Computed values

Within DFT-PBEsol, the point defect Mn_Al in scandium orthoaluminate perovskite (space group Pnma) (sublattice concentration 1/8) is found to have a net spin moment of the cell of 4 μB and a largest spin moment on one atom of 3.227 μB.

A neutral Co-on-Y antisite in YMnCo4 (space group F-43m) (24-atom cell) was studied in r²SCAN+rVV10 (remark: doubtful), where its net spin moment of the cell equals 43.28 μB.

Within DFT-PBEsol, the point defect Cl_S (next to 2 Hf and 1 Zr) in a sheet of HfS6TiZr (x_Cl = 5.56%) is found to have a net spin moment of the cell of 1 μB and a largest spin moment on one atom of 0.190 μB.

Vanadium on the Se site in Li4O5Se (space group C2/c) (sublattice concentration 1/4) was studied in mBEEF, where its net spin moment of the cell equals 0.999 μB and its largest spin moment on one atom equals 0.521 μB.

Se substituting for Br in WCl3Br (space group C2/m) (1 in 6) was studied in DFT (LDA) (remark: doubtful), where its net spin moment of the cell equals 0.018 μB and its largest spin moment on one atom equals 0.003 μB.

Mg25Mn2Se27 (space group R3m) (two widely spaced dopants) was studied in DFT (r2SCAN), where its net spin moment of the cell equals 10 μB, its largest spin moment on one atom equals 4.467 μB and its interaction energy of the pair (negative for attraction) equals 0.000 eV.

Rh substituting for Co in HfCo4Ag (space group F-43m) (1 in 16) was studied in HISS (remark: doubtful), where its net spin moment of the cell equals 26.4 μB.

Within Hartree-Fock, a neutral F interstitial in GdSF (space group P4/nmm) (24-atom cell) is found to have a net spin moment of the cell of 57 μB and a largest spin moment on one atom of 7.072 μB.

Within DFT (r2SCAN), the neutral point defect V_Ca in calcium hafnium oxide (space group Imma) (30 atoms/cell) is found to have a net spin moment of the cell of 2 μB and a largest spin moment on one atom of 0.612 μB.

Si substituting for Bi in tetragonal zircon BiVO4 (space group I41/amd) (1 in 6) was studied in AM05, where its net spin moment of the cell equals 1 μB and its largest spin moment on one atom equals 0.893 μB.

Within DFT (LDA), the point defect Ga_Sn (site 1 of 2) in Ge9SiSn2 (space group P3m1) (sublattice concentration 1/8) (remark: doubtful) is found to have a net spin moment of the cell of 0.000 μB and a largest spin moment on one atom of 0.000 μB.

Within DD-RSH-CAM, Se substituting for P in K2NaInP2 (space group C2/c) (1 in 8) (remark: doubtful) is found to have a net spin moment of the cell of 0.500 μB and a largest spin moment on one atom of 0.104 μB.

The point defect Ag_Sr in Ca2N4SrW (space group Pmn21) (sublattice concentration 1/4) was studied in DFT (LDA), where its net spin moment of the cell equals 0.999 μB and its largest spin moment on one atom equals 0.145 μB.

Within r²SCAN+D3(BJ)-ATM, the point defect Zr_V in wolframite-type indium orthovanadate (sublattice concentration 1/4) is found to have a net spin moment of the cell of 1 μB and a largest spin moment on one atom of 0.419 μB.

Within r²SCAN+D3(BJ), the point defect F_O (3-fold site) in K2Li2O4Rh (space group C2/m) (sublattice concentration 1/16) is found to have a net spin moment of the cell of 3 μB and a largest spin moment on one atom of 0.560 μB.

Within DFT (r2SCAN), the point defect Ir_Pd (6-fold site) in MgO6Pd3 (space group Cmmm) (sublattice concentration 1/12) is found to have a net spin moment of the cell of 1 μB and a largest spin moment on one atom of 0.508 μB.

Within mTASK, the neutral point defect V_Na in a sheet of HfI6Na2 (36 atoms/cell) is found to have a net spin moment of the cell of 1 μB and a largest spin moment on one atom of 0.096 μB.

The point defect Ta_Al in B3 aluminium antimonide (sublattice concentration 1/27) was studied in DFT (r2SCAN), where its net spin moment of the cell equals 2 μB and its largest spin moment on one atom equals 1.277 μB.

Cu substituting for Zn in a sheet of SnZnS2 (1 in 8) was studied in AM05, where its net spin moment of the cell equals 0.991 μB and its largest spin moment on one atom equals 0.186 μB.

Within r²SCAN+rVV10, the point defect Zn_Tl in BaS2Tl2 (space group R-3m) (sublattice concentration 1/14) is found to have a net spin moment of the cell of 1 μB.

Within HISS, the neutral point defect V_Ga in gallium(II) iodide (space group C2/m) (24 atoms/cell) (remark: doubtful) is found to have a net spin moment of the cell of 1 μB.

Within DFT-PBEsol, the neutral point defect V_Ta in La2N3OTa (space group Immm) (35 atoms/cell) (remark: doubtful: the cell isn't fully relaxed) is found to have a net spin moment of the cell of 0.777 μB and a largest spin moment on one atom of 0.387 μB.

The neutral point defect v_I in I6NbV (space group P-31m) (24 atoms/cell) was studied in r²SCAN+rVV10, where its net spin moment of the cell equals 5 μB and its largest spin moment on one atom equals 2.571 μB.

Within DFT-PBEsol, the neutral point defect V_Sc in LuO5ScZr (space group Cmc21) (32 atoms/cell) is found to have a net spin moment of the cell of 3 μB and a largest spin moment on one atom of 0.559 μB.

The point defect Ir_Ge (site 5 of 6) in germanium(IV) sulfide (space group Pc) (sublattice concentration 1/12) was studied in DFT-PBEsol, where its net spin moment of the cell equals 1 μB and its largest spin moment on one atom equals 0.344 μB.

Within DFT (LDA), the neutral point defect V_In (site 2 of 4) in ordered In0.625Al0.375N (space group Pm) (32 atoms/cell) is found to have a net spin moment of the cell of 3 μB and a largest spin moment on one atom of 0.748 μB.

Ge substituting for B (site 2 of 2) in NiB4O7 (space group Cmcm) (12.5% Ge) was studied in TASK, where its net spin moment of the cell equals 3 μB and its largest spin moment on one atom equals 1.427 μB.

The neutral point defect V_La in Br6K2LaRb (space group R3) (40 atoms/cell) was studied in DFT-PBEsol, where its net spin moment of the cell equals 3 μB and its largest spin moment on one atom equals 0.425 μB.

A neutral Ni-on-Pt antisite in Ca3Pt2Ni7 (space group R-3m) (36-atom cell) was studied in HSE12 (remark: doubtful), where its net spin moment of the cell equals 10.23 μB.

The point defect Bi_S in B3 beryllium sulphide (sublattice concentration 1/27) was studied in optB88-vdW (remark: doubtful: the moment doesn't fit the electron count, so bands are partly filled on this k-mesh), where its net spin moment of the cell equals 0.780 μB and its largest spin moment on one atom equals 0.330 μB.

Within r²SCAN+rVV10, the point defect Ti_Mg in CaIrO3-type magnesium metasilicate (sublattice concentration 1/10) is found to have a net spin moment of the cell of 2 μB and a largest spin moment on one atom of 1.406 μB.

The point defect Ru_Nb in KLaNaNbO5 (space group P4/nmm) (sublattice concentration 1/4) was studied in optPBE-vdW, where its net spin moment of the cell equals 3.001 μB and its largest spin moment on one atom equals 1.828 μB.